Simulation summary

We ran RPBE-D3//r²SCAN+rVV10 on SiMe3(NHSiMe3) adsorbed on bare α-quartz SiO2(0001), closed by siloxane bridges (adsorbed as the whole molecule, 0.70 per square nanometre) (remark: not checked against measurements) and found that its adsorption energy E_ads (negative = exothermic) is -0.56 eV.
When a Bi_P center in cubic InP (F-43m) is calculated with DD-RSH-CAM, the zero-phonon line energy E_ZPL for capture of an electron by the defect with charge +1 is 1.28 eV, the lattice relaxation energy for electron capture by the +1 charge state is 0.14 eV, the average phonon energy ⟨ħω⟩ for electron trapping at a defect of charge +1 is 26 meV, the lower bound on the Huang–Rhys factor S for electron capture in charge state +1 is 5.3, the classical CC-diagram barrier to nonradiative electron trapping by a defect of charge +1 is 2.34 eV and the emission maximum assuming radiative electron capture by a center of charge +1 is 1.14 eV.
When the elementary step *AlH3F + *RuOF3 → *RuHOF3 + *AlH2F on the Ru(0001) surface is calculated with optB88-vdW//rev-vdW-DF2 (remark: the same calculation in rev-vdW-DF2 missed its lab check; the path may rise further; only an estimate, as no saddle converged), the energy barrier measured from the isolated adsorbed reactants is 0.96 eV.
We ran CCSD(T)//ωB97X-D3(BJ) on the vapor-phase elimination of atomic Br from BHBr2 to give BHBr (remark: not checked against measurements) and found that its bond dissociation energy at 0 K is 4.35 eV.
We ran rev-vdW-DF2 on interstitial fluorine just below the silicon-terminated (112) surface of tetragonal WSi2 (1.2 × 10¹⁴ F atoms/cm², most stable position in the 2.15–4.3 Å depth range) (remark: metastable, as a structure with a displaced host atom lies lower) and found that its maximal displacement magnitude among host atoms is 0.97 angstrom and its host deformation energy is 2.20 eV.
We ran optB88-vdW//r²SCAN+rVV10 on the reaction Hf(NMe2)4 → C8H23HfN4* + H* (by C-H scission, on the surface's metal atoms; Hf(NMe2)4 = tetrakis(dimethylamido)hafnium) at a full inhibitor layer of bis(dimethylamino)dimethylsilane (bound by SiMe2(NMe2)2 → SiC4H12N* + C2H6N*; 1.1 per nm²), less one molecule per cell, on clean (100) surface of TiN (lateral cell area: 1.78 nm²) (remark: not checked against measurements; no path to this product was searched) and found that its reaction energy to the adsorbed products, relative to the separated reactants is -2.20 eV.
When the reaction AlCpCl2* → AlCpCl* + Cl* on Al-terminated RuAl(100) is calculated with optB88-vdW//rev-vdW-DF2 (remark: the same calculation in rev-vdW-DF2 missed its lab check; the top lies below the separated reactants or products), the transition-state energy relative to the adsorbed reactant is 0.42 eV and the apparent activation barrier, referenced to the gas-phase reactant is -2.16 eV.
When the reaction Ta(N(CH3)2)* + H* → Ta* + HN(CH3)2* on Si-terminated TaSi2(10-12) is calculated with optB88-vdW//rev-vdW-DF2 (remark: this method puts whole depositions too far uphill), the ΔE_rxn (species adsorbed separately) is 1.11 eV.
We ran r²SCAN-D4/SMD//B3LYP-D4 on HF attack on the phosphosilicate glass (PSG) model cluster PO(OH)2-OPO(OH)2 in water with rupture of the P–O bond (plus 3 explicit H2O, etchant conc. 1 M, proceeding associatively) (remark: this method missed its lab check; the change with temperature is unreliable) and found that its log10 of the reaction rate per bond in 1/s from the Eyring equation at 80 °C with 1 M etchant is 0.3.
When the gas-phase dissociative ionization e⁻ + Mo(EtCp)2H → Mo(EtCp)2⁺ + H + 2 e⁻ is calculated with ωB97M-V//ωB97X-D3(BJ) (remark: not checked against measurements), the reaction threshold energy from thermochemistry at 0 K is 8.29 eV.
When potassium interstitial in amorphous Al2O3 (total charge +1, sample mean over the set of cells) is calculated with RPA on r²SCAN's orbitals (remark: not checked against measurements; a learned potential made the glass; a lower path may be missing; from 1 of 4 cells), the barrier change versus r2SCAN for 10 Å migration from the most stable site is 0.11 eV.
When the gas-phase reaction Hf(N(CH3)2)3Cp + HOSiH2OSiH2OH → Hf(OSiH2OSiH2OH)(N(CH3)2)3 + CpH (second reactant: a molecular model of a pair of neighbouring silanols; surface modeled: silica) is calculated with PW6B95-D3(BJ)//ωB97X-D3(BJ) (remark: not checked against measurements; the new group bends back onto the metal, which a surface may not allow; a species has a lower, rearranged form), the enthalpy of reaction at 298 K is -31.0 kJ/mol.
When the gas-phase dissociative ionization e⁻ + StBu → tBu + S⁺ + 2 e⁻ (parent molecule: tert-butanethiyl radical) is calculated with B2GP-PLYP-D3(BJ)//ωB97X-D3(BJ) (remark: not checked against measurements), the reaction threshold energy from thermochemistry at 0 K is 13.14 eV.
We ran PBEsol on the jump of one matrix silicon atom into an adjacent vacant silicon site in Zr2Si (I4/mcm) (migration path of 2.65 Å, initial-to-final site vector (0, 0, -0.5) in crystal coordinates) (remark: not checked against measurements) and found that its migration barrier is 1.62 eV.
We ran r²SCAN on interstitial molecular O2 in amorphous indium gallium oxide (In:Ga = 3:1) (at a site beside a void where it rests at charge 0 as a triplet O2 molecule, with O bonded to In at 2.64 Å, and O bonded to In at 2.51 Å, In at 2.51 Å, Fermi level at the conduction band minimum, against O2 gas) (remark: a learned potential made the glass; not checked against measurements, and a related check on crystals missed; without dispersion; one site in one model; includes a lasting rearrangement of the glass) and found that its energy of formation for charge state -1 is 0.23 eV and its energy of formation for charge state -2 is 0.00 eV.
When a Cr_i center in beta-Si3N4 (P6_3/m) is calculated with r²SCAN, the Bader charge of the Cr atom in charge state +3 is 1.58 e, the Bader charge of the Cr atom in charge state +2 is 1.33 e and the Bader charge of the Cr atom in charge state +1 is 0.90 e.